DFT (PBEsol) predicts that the palladium gold antimonide Pd3AuSb8 (R-3) has a density of states within about 0.4 eV of the Fermi level of 0.355 states/eV per atom. HSE06 hybrid DFT gives the (100) face of Np-Ni-In compound Np2Ni2In (P4/mbm) (10.5 Å film) (remark: not the ground state) a theoretical band gap of 0.00 eV. r2SCAN+SOC gives Zr2Pd2Ag2InAl (P-4m2) a density of states within about 0.4 eV of the Fermi level of 0.400 states/eV per atom. PET-OMat-S (machine-learned potential) predicts that Hf substituting for Fe (next to 4 Fe and 4 Si) in Fe3Si (Fm-3m) (1 in 24) has a substitution energy of 1.39 eV.